First-principles data

substrate-free Hf₀.₅Zr₀.₅O₂ film 6 cation layers thick, cut parallel to the (001) plane of the tetragonal P42/nmc crystal, indexed on a 3.6 × 3.6 × 5.2 Å cell, Hf and Zr in alternate planes, with 2 H2O taken up on each face per 26 Å² cell
functional: LDA on r2SCAN+rVV10 geometries
remark: the same calculation in r2SCAN+rVV10 missed its lab check; the bare film is only metastable; it may have no barrier to the lower form; only metastable
energy of adsorption on the initially bare film, per H₂O (negative when energetically favoured): -1.720 eV

freestanding (100)-oriented antipolar Pbca HfO₂ thin film with a thickness of 6 cation layers, indexed on a 10.0 × 5.2 × 5.0 Å cell, with 1 H2O taken up on each face per 26 Å² cell
functional: HSE06 on r2SCAN+rVV10 geometries
remark: the same calculation in r2SCAN+rVV10 missed its lab check; the bare film is only metastable
energy of adsorption on the initially bare film, per H₂O (negative when energetically favoured): -1.826 eV